| Formula | System | Functional | Remark | Result |
|---|---|---|---|---|
| decomposition of the BN adsorbate to B and N adatoms on silicon-terminated tetragonal WSi$_2$(112) | - | rev-vdW-DF2 | not checked against measurements; the surface itself rearranges; an adsorbed atom has sunk below the surface | ΔE of reaction with adsorbates at infinite separation -0.04 eV |
| reaction NiH$_2$(g) + e⁻ → NiH⁻(g) + H(g) | - | ωB97M-V//ωB97X-D3(BJ) | not checked against measurements; a ground state's spin is unsure | thermochemical threshold at 0 K 1.61 eV |
| amorphous SiO$_2$ surface bearing 4.1 OH groups per nm² | reaction O-H* + MoO2Cl2 → O-MoO2Cl* + HCl at a full inhibitor layer of trimethoxy(phenyl)silane (bound by SiPh(OMe)3 + H* → SiC8H11O2* + CH4O; 2.1 per nm²), 1.45 nm² cell, gas at 10 Pa | transition-state theory on rev-vdW-DF2//r²SCAN+rVV10 | not checked against measurements; one patch of a glass that a learned potential made; the slab has a lower form; with estimated vibrations | Arrhenius activation energy for reaction from the adsorbed state (400 °C) 0.47 eV; base-10 logarithm of the unimolecular rate constant from the adsorbed state in s⁻¹ at 400 °C 9.7; log10(k_−1/s⁻¹) for the reverse step at 400 °C 10.9; log10 γ (γ = reaction probability per collision) at 400 °C -5.3 |
| gaseous BMe(NH2)⁺ | singlet, cation of: amido(methyl)boron | ωB97X-D3(BJ) | - | ZPE 1.768 eV; lowest vibrational frequency in the harmonic approximation 50 cm-1; harmonic wavenumber of the highest-frequency mode 3603 cm-1 |